First-principles data

We ran r²SCAN on Gd₂HgS₄ (space group Fd3̄m) and found that its mass per unit volume is 5.82 g/cm^3, its ΔE vs. competing phases is 37 meV atom⁻¹ and its cohesive energy (E_coh) is 4.62 eV/atom.
We ran r²SCAN on LaAgO₂ (space group R3̄m) and found that its mass per unit volume is 5.95 g/cm^3, its ΔE vs. competing phases is 23 meV atom⁻¹ and its cohesive energy (E_coh) is 5.49 eV/atom.
When 1T-ZrTe₂ is calculated with optB86b-vdW, the mass per unit volume is 6.45 g/cm^3, the ΔE vs. competing phases is -51 meV atom⁻¹ and the total density of states (TDOS) at EF is 0.33 per eV per atom. When ZrTe2 (P-3m1) is measured, the density is 6.38 g/cm³.
When HgZn7In16O32 (space group P-43m) is calculated with r2SCANh, the mass per unit volume is 6.98 g/cm^3 and the ΔE vs. competing phases is 34 meV atom⁻¹.